DFT results

Q: What does PET-MAD-S 1.6+D3(BJ) (machine-learned potential) give for GaBN<sub>2</sub> (#187) (remark: without LO-TO splitting)?
A: The highest zone-center phonon frequency is 1079 cm⁻¹.

Task: estimate the LAK result for Hf<sub>6</sub>AlGaN (#216).
Answer: density of states within about 0.2 eV of the Fermi level 0.790 states/eV per atom

Task: estimate the HSE06 hybrid DFT result for Mo4MnGaSe8 (F-43m) (-1% biaxial strain in the (111) plane).
Answer: largest spin moment on one atom 3.620 μB

Task: estimate the PET-OMAD-S (machine-learned potential) result for Tl2Al2SeS3 (C2/m) (remark: without LO-TO splitting).
Answer: highest zone-center phonon frequency 501 cm⁻¹